DFT results

When Al(CH2CHCH2)I2* → Al(CH2CHCH2)I* + I* on the Al-terminated NiAl(100) surface is calculated with harmonic transition-state theory on RPBE//rev-vdW-DF2, the lg(k_fwd/s⁻¹) at 200 °C is 11.3, the lg(k_fwd/s⁻¹) at 300 °C is 11.5, the lg(k_fwd/s⁻¹) at 400 °C is 11.6, the log10 of the site-normalized backward rate constant in s⁻¹ at unit coverages, 300 °C is 9.6 and the log10 of the reactive sticking coefficient at 300 °C is 0.0.

We ran harmonic transition-state theory on r2SCAN+rVV10//rev-vdW-DF2 on CHOH* → COH* + H* on Al/Cu-terminated η2-CuAl(001) (axes b < c < a) (remark: the same calculation in rev-vdW-DF2 missed its lab check on barriers) and found that its lg(k_fwd/s⁻¹) at 200 °C is -3.0, its lg(k_fwd/s⁻¹) at 300 °C is -0.1, its lg(k_fwd/s⁻¹) at 400 °C is 2.0 and its log10 of the site-normalized backward rate constant in s⁻¹ at unit coverages, 300 °C is 7.2.

When NiCl2* + Zn* -> NiCl* + ZnCl* on Ni (111) is calculated with harmonic transition-state theory on optB88-vdW//rev-vdW-DF2 (remark: the same calculation in rev-vdW-DF2 missed its lab check on barriers; close to its periodic image, so may depend on the cell's size), the log10 of the forward rate constant in s⁻¹ at 200 °C, per site at unit coverages is 7.9, the log10 of the forward rate constant in s⁻¹ at 300 °C, per site at unit coverages is 8.8, the log10 of the forward rate constant in s⁻¹ at 400 °C, per site at unit coverages is 9.4 and the log10 of the site-normalized backward rate constant in s⁻¹ at unit coverages, 300 °C is 11.0.

When the reaction HCOOH* → COOH* + H* on Rh(211) precovered with 1.7 hfac per nm² (1.78 nm² cell, hfac: hexafluoroacetylacetonate) is calculated with harmonic transition-state theory on RPBE//rev-vdW-DF2 (remark: the layer has a lower arrangement that the search missed; the search may have missed a lower arrangement of the layer; the saddle is mainly another motion than the bond's breaking), the lg(k_fwd/s⁻¹) at 200 °C is 6.6, the lg(k_fwd/s⁻¹) at 300 °C is 7.7, the lg(k_fwd/s⁻¹) at 400 °C is 8.5 and the log10 of the site-normalized backward rate constant in s⁻¹ at unit coverages, 300 °C is 1.6.

When the reaction AlH3(N(CH3)3)* → AlH3* + N(CH3)3* on Al-terminated γ-TiAl(110) precovered with 7.3 Br per nm² (1.37 nm² cell) is calculated with harmonic transition-state theory on optB88-vdW//rev-vdW-DF2 (remark: the same calculation in rev-vdW-DF2 missed its lab check on clean surfaces' barriers; the surface itself rearranges; the layer rearranges into a lower form than its reference; an adsorbed state may be short-lived; it may split as it lands; the layer has a lower arrangement that the search missed; the barrier may be too high, as the path starts above the reactants' lowest state; the saddle has no imaginary mode on a rigid slab; counts from the reactant's rearranged layer; the top may be too high, as its layer is in a higher form than the reactant's; may include a further rebuilding of the surface; may be too fast, as any rise to the separated fragments isn't counted), the lg(k_fwd/s⁻¹) at 200 °C is 0.8, the lg(k_fwd/s⁻¹) at 300 °C is 3.0 and the lg(k_fwd/s⁻¹) at 400 °C is 4.5.

We ran harmonic transition-state theory on RPBE//rev-vdW-DF2 on the step in which adsorbed cyclo[C(CH2)CHCCHCH] gives up H to the Al-terminated ZrAl3(110) surface of the D0_23 phase, leaving cyclo[C(CH2)CCCHCH]* and found that its lg(k_fwd/s⁻¹) at 200 °C is 4.7, its lg(k_fwd/s⁻¹) at 300 °C is 6.1, its lg(k_fwd/s⁻¹) at 400 °C is 7.2 and its log10 of the site-normalized backward rate constant in s⁻¹ at unit coverages, 300 °C is 4.6.

When the reaction C6H6* → cyclo[CCHCHCHCHCH]* + H* on Si/Ti-terminated Ti5Si3(0001) is calculated with harmonic transition-state theory on rev-vdW-DF2 (remark: this method missed its lab check on barriers; the program warned about an electronic state), the lg(k_fwd/s⁻¹) at 200 °C is 4.3, the lg(k_fwd/s⁻¹) at 300 °C is 5.8, the lg(k_fwd/s⁻¹) at 400 °C is 6.9, the log10 of the site-normalized backward rate constant in s⁻¹ at unit coverages, 300 °C is -2.0 and the log10 of the reactive sticking coefficient at 300 °C is 0.0.

We ran harmonic transition-state theory on RPBE//rev-vdW-DF2 on the reaction CCHCHC* → CHCHC* + C* on Si-terminated hexagonal MoSi2(10-11) and found that its lg(k_fwd/s⁻¹) at 200 °C is 0.6, its lg(k_fwd/s⁻¹) at 300 °C is 2.9, its lg(k_fwd/s⁻¹) at 400 °C is 4.5 and its log10 of the site-normalized backward rate constant in s⁻¹ at unit coverages, 300 °C is 1.4.

When the reaction Al(N(CH3)2)2Cl* → Al(N(CH3)2)Cl* + N(CH3)2* on Al-terminated Ni2Al3(10-11) is calculated with harmonic transition-state theory on rev-vdW-DF2 (remark: this method missed its lab check on barriers), the lg(k_fwd/s⁻¹) at 200 °C is 4.1, the lg(k_fwd/s⁻¹) at 300 °C is 5.7, the lg(k_fwd/s⁻¹) at 400 °C is 6.9, the log10 of the site-normalized backward rate constant in s⁻¹ at unit coverages, 300 °C is 6.6 and the log10 of the reactive sticking coefficient at 300 °C is 0.0.

When breakdown of CHCHCCHCHC already adsorbed on platinum (111) into CHCCHCHC* and CH* is calculated with harmonic transition-state theory on r2SCAN+rVV10//rev-vdW-DF2 (remark: the same calculation in rev-vdW-DF2 missed its lab check on barriers), the lg(k_fwd/s⁻¹) at 200 °C is 3.3, the lg(k_fwd/s⁻¹) at 300 °C is 5.0, the lg(k_fwd/s⁻¹) at 400 °C is 6.2 and the log10 of the site-normalized backward rate constant in s⁻¹ at unit coverages, 300 °C is 1.2.

We ran harmonic transition-state theory on optB88-vdW//rev-vdW-DF2 on HN(CH3)2* dissociation to N(CH3)2* + H* on the RuAl(110) surface exposing both Al and Ru (remark: the same calculation in rev-vdW-DF2 missed its lab check on barriers) and found that its lg(k_fwd/s⁻¹) at 200 °C is 4.0, its lg(k_fwd/s⁻¹) at 300 °C is 5.7, its lg(k_fwd/s⁻¹) at 400 °C is 6.9, its log10 of the site-normalized backward rate constant in s⁻¹ at unit coverages, 300 °C is 4.8 and its log10 of the reactive sticking coefficient at 300 °C is -0.7.

When the bond scission of adsorbed SiH2Br2 that gives SiHBr2* and H* on tungsten (110) is calculated with harmonic transition-state theory on rev-vdW-DF2 (remark: this method missed its lab check on barriers; it probably has a faster way to split; the saddle is mainly another motion than the bond's breaking; further bonds break past the saddle), the lg(k_fwd/s⁻¹) at 200 °C is 12.0, the lg(k_fwd/s⁻¹) at 300 °C is 12.1, the lg(k_fwd/s⁻¹) at 400 °C is 12.3, the log10 of the site-normalized backward rate constant in s⁻¹ at unit coverages, 300 °C is 9.2 and the log10 of the reactive sticking coefficient at 300 °C is 0.0.

When the reaction CH3CH2I* → CH2CH2I* + H* on Ru(0001) precovered with 5.9 Cl per nm² (1.02 nm² cell) is calculated with harmonic transition-state theory on r2SCAN+rVV10//rev-vdW-DF2 (remark: the same calculation in rev-vdW-DF2 missed its lab check on clean surfaces' barriers; the barrier may be too high, as the path starts above the reactants' lowest state), the lg(k_fwd/s⁻¹) at 200 °C is 1.7, the lg(k_fwd/s⁻¹) at 300 °C is 3.5, the lg(k_fwd/s⁻¹) at 400 °C is 4.8 and the log10 of the site-normalized backward rate constant in s⁻¹ at unit coverages, 300 °C is 8.1.

When the reaction SiH4* + F* → SiH3* + HF* on Si-terminated HfSi(210) (axes b < c < a) is calculated with harmonic transition-state theory on optB88-vdW//rev-vdW-DF2 (remark: the same calculation in rev-vdW-DF2 missed its lab check on barriers), the log10 of the forward rate constant in s⁻¹ at 200 °C, per site at unit coverages is -4.8, the log10 of the forward rate constant in s⁻¹ at 300 °C, per site at unit coverages is -1.6, the log10 of the forward rate constant in s⁻¹ at 400 °C, per site at unit coverages is 0.7 and the log10 of the site-normalized backward rate constant in s⁻¹ at unit coverages, 300 °C is 11.2.

We ran harmonic transition-state theory on r2SCAN+rVV10//rev-vdW-DF2 on the reaction Hf(CpH)(NH2)Cl* → Hf(NH2)Cl* + CpH* on Hf/N-terminated HfN(100) (remark: the same calculation in rev-vdW-DF2 missed its lab check on barriers; the barrier may be too low, as DFT didn't follow the whole path) and found that its lg(k_fwd/s⁻¹) at 200 °C is -4.6, its lg(k_fwd/s⁻¹) at 300 °C is -1.4, its lg(k_fwd/s⁻¹) at 400 °C is 0.9 and its log10 of the site-normalized backward rate constant in s⁻¹ at unit coverages, 300 °C is 1.5.

We ran harmonic transition-state theory on RPBE//rev-vdW-DF2 on the reaction hfac* + CH3OH* → Hhfac* + CH3O* on Ir(211) (Hhfac: hexafluoroacetylacetone (enol), hfac: hexafluoroacetylacetonate) and found that its log10 of the forward rate constant in s⁻¹ at 200 °C, per site at unit coverages is 4.7, its log10 of the forward rate constant in s⁻¹ at 300 °C, per site at unit coverages is 5.9, its log10 of the forward rate constant in s⁻¹ at 400 °C, per site at unit coverages is 6.7 and its log10 of the site-normalized backward rate constant in s⁻¹ at unit coverages, 300 °C is 5.8.